Computed values

β-Si3N4(0001) with 6.0 NH2 and 6.0 NH per nm², C atom (in C2H9N2Si; bonded to 3 H and N; one of 2 alike) of the adsorbed product of the step N-SiH(NMe2)2* + NH3 → N-SiH(NH2)(NMe2)* + HNMe2 (earlier: SiH(NMe2)3 binds at N-H and loses NMe2 as HNMe2), coverage 0.67 per nm²
functional: r²SCAN on r²SCAN+rVV10 geometries
remark: the product may have lower forms
Bader charge of C (ground state): 0.41 e
Bader charge of C (with the core hole, counting its charge): -0.75 e
adsorbate's gain of Bader electrons with the core hole (which overstates the charge transfer): 0.08

hydroxylated monoclinic HfO2(-111), with 2.3 terminal OH and 2.3 bridging OH per nm², C atom (bonded to H and 2 C; one of 4 alike) of intact adsorbed benzotriazole, coverage 0.76 per nm²
functional: r²SCAN on r²SCAN+rVV10 geometries
Bader charge of C (ground state): 0.09 e
Bader charge of C (with the core hole, counting its charge): -1.23 e
adsorbate's gain of Bader electrons with the core hole (which overstates the charge transfer): 0.10
range of the initial-state C 1s shifts over the like atoms (highest less lowest): 0.21 eV

bare RuAl (110) substrate, C atom (bonded to 3 H and C) of intact adsorbed BuSH, coverage 1.00 per nm²
functional: r²SCAN on r²SCAN+rVV10 geometries
remark: at best metastable, as a reacted form is lower
Bader charge of C (ground state): -0.03 e
Bader charge of C (with the core hole, counting its charge): -1.13 e
adsorbate's gain of Bader electrons with the core hole (which overstates the charge transfer): 0.42

OH-terminated α-cristobalite SiO2(101) bearing 4.9 single Si–OH groups per square nanometer, C atom (in C6H19AlN3; bonded to 3 H and N; C-N 1.44 Å; one of 4 alike) of reacted Al(NMe2)3 (turned into C6H19AlN3 (with H from the slab, on O)), coverage 0.61 per nm²
functional: r²SCAN on r²SCAN+rVV10 geometries
remark: other products may be lower
Bader charge of C (ground state): 0.45 e
Bader charge of C (with the core hole, counting its charge): -0.72 e
adsorbate's gain of Bader electrons with the core hole (which overstates the charge transfer): 0.06
range of the initial-state C 1s shifts over the like atoms (highest less lowest): 0.53 eV